Computed values

ordered CuIn$_{0.5}$Al$_{0.5}$O$_2$ (11$\bar{2}$0) surface (P$\bar{3}$m1), 6.1 Å film by PBEsol+U (remark: doubtful: it includes the strain energy of another functional's geometry) → surface energy σ 1.02 J/m2
trigonal YbMg2Sb2 (P-3m1), (0001)-oriented surface, 22.2 Å film by MACE-MPA-0+D3(BJ) (machine-learned potential) → surface energy σ 0.82 J/m2
CaGaAl2As (P3m1), (11-20) surface, 4.2 Å film by PBE → surface energy σ 0.63 J/m2
vacancy-ordered double perovskite cesium hexaiodostannate(IV), (111) surface plane, 7.0 Å film by PBE+D3 (remark: doubtful: it includes the strain energy of another functional's geometry) → surface energy σ 0.15 J/m2
CV2 (Pbcn), (010) surface, 8.6 Å film by PET-OMAD-S (machine-learned potential) → surface energy σ 3.47 J/m2
Mg$_3$F$_2$Br$_4$ (100) surface (I4/mmm), 3.9 Å film by PET-MAD-S 1.6 (machine-learned potential) → surface energy σ 0.34 J/m2
Al$_3$Cu (111) surface (Pm$\bar{3}$m), 9.1 Å film by EAM (force field) → surface energy σ 1.09 J/m2
trisodium vanadate (100) surface (I$\bar{4}$2m), 7.5 Å film by r2SCAN → surface energy σ 0.90 J/m2
ScNbSi2 (Pmc21), (010) surface, 10.4 Å film by PET-OMAD-S (machine-learned potential) → surface energy σ 1.92 J/m2
PtLi$_2$Sb (110) surface (F$\bar{4}$3m), 4.5 Å film by PBE → surface energy σ 0.56 J/m2
titanium(II) sulfide (10$\bar{1}$0) surface (P6$_3$/mmc), 11.1 Å film by PBE (remark: doubtful: it includes the strain energy of another functional's geometry) → surface energy σ 1.10 J/m2
Cu$_2$LaSi$_2$ (100) surface (I4/mmm), 8.2 Å film by PBEsol → surface energy σ 1.65 J/m2